First-principles data

FeLaCN (space group P4/nmm) by PBEsol+DMFT → largest screened d-shell local moment in the paramagnetic phase 0.276 Bohr magnetons, maximum instantaneous local moment of a d shell 1.760 Bohr magnetons, ratio of the quasiparticle effective mass to the band mass 1.419
Ta₂O₅ (space group Cmmm), sodium substituting for tantalum, 1/8 substitution by r²SCAN+D3(BJ) → ΔE_sub 12.54 eV
Bi₄Ga₄CdS (space group R3m) by HISS → calculated band-gap energy 0.00 eV
In₂ScRbCl₆ (space group R3), neutral indium vacancy (site 2 of 2), supercell of 30 atoms by HSE06 → calculated largest spacing between adjacent energy levels near the Fermi level 1.772 eV, calculated ε(lowest unoccupied) − ε(highest occupied) 1.206 eV, M_tot per cell 1 Bohr magnetons, largest on-site spin moment 0.385 Bohr magnetons
PtZrSe₄ (space group C2/m), 2D form, thickness of 2 layers by rVV10 → electron affinity χ 4.97 eV
RbNaPtAs2 (space group C2/c), neutral Li interstitial, 30-atom cell, from the pure elements by r²SCAN+D3(BJ) → formation energy 0.65 eV
Ru₄Zr₃Sc (space group R3̄m) by r²SCAN+SOC (remark: doubtful: it includes the strain energy of another functional's geometry) → formation enthalpy -0.75 eV/atom
corundum-type Ti₂O₃ (space group R3̄c), hafnium substituting for titanium, 1/16 substitution by PBEsol → density of states N(E) averaged over approximately EF ± 0.4 eV 0.585 states/eV per atom
Ni4CuAl5 (space group P4/mmm), (110) surface, 8.2 Å film by HSE06 → calculated band-gap energy 0.00 eV
Cu2P, (111) film, about 12 Å thick, with Ir for the outermost Cu by HISS+SOC → calculated band-gap energy 0.00 eV
SnPb₂SSe₂ (space group P3̄m1) by HISS → calculated band-gap energy 0.54 eV
chalcopyrite ZnGeAs₂ (space group I4̄2d), iron substituting for zinc, 1/8 substitution by PBEsol → M_tot per cell 2 Bohr magnetons, largest on-site spin moment 1.693 Bohr magnetons
PdCaGe₂ (space group Cmcm) by PBEsol → volume 18.7 Å3/atom
VTi₄N₄ (space group I4/m), (001) surface, 6.3 Å thin film by r²SCAN+D3(BJ) → surface energy 2.07 J/m2
AlScO₃ perovskite, arsenic substituting for oxygen (site 1 of 2), 1/24 substitution by SOGGA11 → M_tot per cell 1 Bohr magnetons, largest on-site spin moment 0.295 Bohr magnetons
Cd₅PbS₃Se₃ (space group Cm), neutral selenium vacancy (site 3 of 3), vs. pure elements, 36 atoms/cell by LDA (remark: doubtful: it includes the strain energy of another functional's geometry) → formation energy 2.53 eV